Relaxed structures from a DFT study of a single Ag adatom at a B step (with a triangular microfacet) of Os(0001)

They can include metastable forms and reference structures, such as a clean host or a free molecule. Learned potentials proposed many of the starting structures, and made any amorphous part.

A clean slab (Os108), relaxed in r2SCAN+rVV10 with the first 54 atoms held:
108
Lattice="8.1921 0 0 0 19.4035 0 0 0 24.8" pbc="T T F"
Os 1.365 0.464 2
Os 4.096 0.464 2
Os 6.827 0.464 2
Os 1.365 11.703 2.35
Os 4.096 11.703 2.35
Os 6.827 11.703 2.35
Os 0 2.77 2.525
Os 2.731 2.77 2.525
Os 5.461 2.77 2.525
Os 0 14.009 2.875
Os 2.731 14.009 2.875
Os 5.461 14.009 2.875
Os 1.365 5.076 3.05
Os 4.096 5.076 3.05
Os 6.827 5.076 3.05
Os 1.365 16.315 3.401
Os 4.096 16.315 3.401
Os 6.827 16.315 3.401
Os 0 7.382 3.576
Os 2.731 7.382 3.576
Os 5.461 7.382 3.576
Os 0 18.62 3.926
Os 2.731 18.62 3.926
Os 5.461 18.62 3.926
Os 1.365 9.687 4.101
Os 4.096 9.687 4.101
Os 6.827 9.687 4.101
Os 1.365 1.523 4.451
Os 4.096 1.523 4.451
Os 6.827 1.523 4.451
Os 0 11.993 4.626
Os 2.731 11.993 4.626
Os 5.461 11.993 4.626
Os 0 3.829 4.976
Os 2.731 3.829 4.976
Os 5.461 3.829 4.976
Os 1.365 14.299 5.151
Os 4.096 14.299 5.151
Os 6.827 14.299 5.151
Os 1.365 6.134 5.502
Os 4.096 6.134 5.502
Os 6.827 6.134 5.502
Os 0 16.605 5.677
Os 2.731 16.605 5.677
Os 5.461 16.605 5.677
Os 0 8.44 6.027
Os 2.731 8.44 6.027
Os 5.461 8.44 6.027
Os 1.365 18.91 6.202
Os 4.096 18.91 6.202
Os 6.827 18.91 6.202
Os 1.365 10.746 6.552
Os 4.096 10.746 6.552
Os 6.827 10.746 6.552
Os 0 1.831 6.727
Os 2.731 1.831 6.727
Os 5.461 1.831 6.727
Os 0 13.062 7.079
Os 2.731 13.062 7.079
Os 5.461 13.062 7.079
Os 1.365 4.123 7.255
Os 4.096 4.123 7.255
Os 6.827 4.123 7.255
Os 1.365 15.375 7.597
Os 4.096 15.375 7.597
Os 6.827 15.375 7.597
Os 0 6.425 7.766
Os 2.731 6.425 7.766
Os 5.461 6.425 7.766
Os 0 17.67 8.107
Os 2.731 17.67 8.107
Os 5.461 17.67 8.107
Os 1.365 8.729 8.298
Os 4.096 8.729 8.298
Os 6.827 8.729 8.298
Os 1.365 0.582 8.646
Os 4.096 0.582 8.646
Os 6.827 0.582 8.646
Os 0 11.023 8.821
Os 2.731 11.023 8.821
Os 5.461 11.023 8.821
Os 0 2.911 9.192
Os 2.731 2.911 9.192
Os 5.461 2.911 9.192
Os 1.365 13.389 9.414
Os 4.096 13.389 9.414
Os 6.827 13.389 9.414
Os 1.365 5.199 9.633
Os 4.096 5.199 9.633
Os 6.827 5.199 9.633
Os 0 15.66 9.802
Os 2.731 15.66 9.802
Os 5.461 15.66 9.802
Os 0 7.477 10.148
Os 2.731 7.477 10.148
Os 5.461 7.477 10.148
Os 1.365 17.994 10.317
Os 4.096 17.994 10.317
Os 6.827 17.994 10.317
Os 1.365 9.801 10.666
Os 4.096 9.801 10.666
Os 6.827 9.801 10.666
Os 0 0.755 10.795
Os 2.731 0.755 10.795
Os 5.461 0.755 10.795
Os 0 11.978 11.149
Os 2.731 11.978 11.149
Os 5.461 11.978 11.149

A clean slab (Os108), relaxed in PBEsol with the first 54 atoms held:
108
Lattice="8.1852 0 0 0 19.3872 0 0 0 24.7792" pbc="T T F"
Os 1.364 0.464 1.998
Os 4.093 0.464 1.998
Os 6.821 0.464 1.998
Os 1.364 11.693 2.348
Os 4.093 11.693 2.348
Os 6.821 11.693 2.348
Os 0 2.768 2.523
Os 2.728 2.768 2.523
Os 5.457 2.768 2.523
Os 0 13.997 2.873
Os 2.728 13.997 2.873
Os 5.457 13.997 2.873
Os 1.364 5.071 3.048
Os 4.093 5.071 3.048
Os 6.821 5.071 3.048
Os 1.364 16.301 3.398
Os 4.093 16.301 3.398
Os 6.821 16.301 3.398
Os 0 7.375 3.573
Os 2.728 7.375 3.573
Os 5.457 7.375 3.573
Os 0 18.605 3.923
Os 2.728 18.605 3.923
Os 5.457 18.605 3.923
Os 1.364 9.679 4.098
Os 4.093 9.679 4.098
Os 6.821 9.679 4.098
Os 1.364 1.521 4.447
Os 4.093 1.521 4.447
Os 6.821 1.521 4.447
Os 0 11.983 4.622
Os 2.728 11.983 4.622
Os 5.457 11.983 4.622
Os 0 3.825 4.972
Os 2.728 3.825 4.972
Os 5.457 3.825 4.972
Os 1.364 14.287 5.147
Os 4.093 14.287 5.147
Os 6.821 14.287 5.147
Os 1.364 6.129 5.497
Os 4.093 6.129 5.497
Os 6.821 6.129 5.497
Os 0 16.591 5.672
Os 2.728 16.591 5.672
Os 5.457 16.591 5.672
Os 0 8.433 6.022
Os 2.728 8.433 6.022
Os 5.457 8.433 6.022
Os 1.364 18.895 6.197
Os 4.093 18.895 6.197
Os 6.821 18.895 6.197
Os 1.364 10.737 6.546
Os 4.093 10.737 6.546
Os 6.821 10.737 6.546
Os 0 1.828 6.722
Os 2.728 1.828 6.722
Os 5.457 1.828 6.722
Os 0 13.05 7.075
Os 2.728 13.05 7.075
Os 5.457 13.05 7.075
Os 1.364 4.119 7.252
Os 4.093 4.119 7.252
Os 6.821 4.119 7.252
Os 1.364 15.36 7.592
Os 4.093 15.36 7.592
Os 6.821 15.36 7.592
Os 0 6.419 7.761
Os 2.728 6.419 7.761
Os 5.457 6.419 7.761
Os 0 17.653 8.102
Os 2.728 17.653 8.102
Os 5.457 17.653 8.102
Os 1.364 8.719 8.292
Os 4.093 8.719 8.292
Os 6.821 8.719 8.292
Os 1.364 0.582 8.639
Os 4.093 0.582 8.639
Os 6.821 0.582 8.639
Os 0 11.012 8.815
Os 2.728 11.012 8.815
Os 5.457 11.012 8.815
Os 0 2.907 9.188
Os 2.728 2.907 9.188
Os 5.457 2.907 9.188
Os 1.364 13.376 9.408
Os 4.093 13.376 9.408
Os 6.821 13.376 9.408
Os 1.364 5.195 9.629
Os 4.093 5.195 9.629
Os 6.821 5.195 9.629
Os 0 15.648 9.799
Os 2.728 15.648 9.799
Os 5.457 15.648 9.799
Os 0 7.471 10.143
Os 2.728 7.471 10.143
Os 5.457 7.471 10.143
Os 1.364 17.972 10.31
Os 4.093 17.972 10.31
Os 6.821 17.972 10.31
Os 1.364 9.787 10.66
Os 4.093 9.787 10.66
Os 6.821 9.787 10.66
Os 0 0.749 10.787
Os 2.728 0.749 10.787
Os 5.457 0.749 10.787
Os 0 11.964 11.142
Os 2.728 11.964 11.142
Os 5.457 11.964 11.142

A clean slab (Os108), relaxed in RPBE with the first 54 atoms held:
108
Lattice="8.2908 0 0 0 19.6373 0 0 0 25.0988" pbc="T T F"
Os 1.382 0.47 2.024
Os 4.146 0.47 2.024
Os 6.909 0.47 2.024
Os 1.382 11.844 2.379
Os 4.146 11.844 2.379
Os 6.909 11.844 2.379
Os 0 2.803 2.556
Os 2.764 2.803 2.556
Os 5.527 2.803 2.556
Os 0 14.178 2.91
Os 2.764 14.178 2.91
Os 5.527 14.178 2.91
Os 1.382 5.137 3.087
Os 4.146 5.137 3.087
Os 6.909 5.137 3.087
Os 1.382 16.511 3.442
Os 4.146 16.511 3.442
Os 6.909 16.511 3.442
Os 0 7.47 3.619
Os 2.764 7.47 3.619
Os 5.527 7.47 3.619
Os 0 18.845 3.973
Os 2.764 18.845 3.973
Os 5.527 18.845 3.973
Os 1.382 9.804 4.15
Os 4.146 9.804 4.15
Os 6.909 9.804 4.15
Os 1.382 1.541 4.505
Os 4.146 1.541 4.505
Os 6.909 1.541 4.505
Os 0 12.138 4.682
Os 2.764 12.138 4.682
Os 5.527 12.138 4.682
Os 0 3.875 5.036
Os 2.764 3.875 5.036
Os 5.527 3.875 5.036
Os 1.382 14.471 5.213
Os 4.146 14.471 5.213
Os 6.909 14.471 5.213
Os 1.382 6.208 5.568
Os 4.146 6.208 5.568
Os 6.909 6.208 5.568
Os 0 16.805 5.745
Os 2.764 16.805 5.745
Os 5.527 16.805 5.745
Os 0 8.542 6.099
Os 2.764 8.542 6.099
Os 5.527 8.542 6.099
Os 1.382 19.138 6.277
Os 4.146 19.138 6.277
Os 6.909 19.138 6.277
Os 1.382 10.875 6.631
Os 4.146 10.875 6.631
Os 6.909 10.875 6.631
Os 0 1.852 6.806
Os 2.764 1.852 6.806
Os 5.527 1.852 6.806
Os 0 13.22 7.164
Os 2.764 13.22 7.164
Os 5.527 13.22 7.164
Os 1.382 4.172 7.342
Os 4.146 4.172 7.342
Os 6.909 4.172 7.342
Os 1.382 15.559 7.688
Os 4.146 15.559 7.688
Os 6.909 15.559 7.688
Os 0 6.502 7.858
Os 2.764 6.502 7.858
Os 5.527 6.502 7.858
Os 0 17.882 8.203
Os 2.764 17.882 8.203
Os 5.527 17.882 8.203
Os 1.382 8.833 8.396
Os 4.146 8.833 8.396
Os 6.909 8.833 8.396
Os 1.382 0.592 8.752
Os 4.146 0.592 8.752
Os 6.909 0.592 8.752
Os 0 11.155 8.927
Os 2.764 11.155 8.927
Os 5.527 11.155 8.927
Os 0 2.947 9.298
Os 2.764 2.947 9.298
Os 5.527 2.947 9.298
Os 1.382 13.549 9.53
Os 4.146 13.549 9.53
Os 6.909 13.549 9.53
Os 1.382 5.263 9.746
Os 4.146 5.263 9.746
Os 6.909 5.263 9.746
Os 0 15.849 9.917
Os 2.764 15.849 9.917
Os 5.527 15.849 9.917
Os 0 7.567 10.268
Os 2.764 7.567 10.268
Os 5.527 7.567 10.268
Os 1.382 18.205 10.437
Os 4.146 18.205 10.437
Os 6.909 18.205 10.437
Os 1.382 9.915 10.793
Os 4.146 9.915 10.793
Os 6.909 9.915 10.793
Os 0 0.753 10.927
Os 2.764 0.753 10.927
Os 5.527 0.753 10.927
Os 0 12.116 11.284
Os 2.764 12.116 11.284
Os 5.527 12.116 11.284
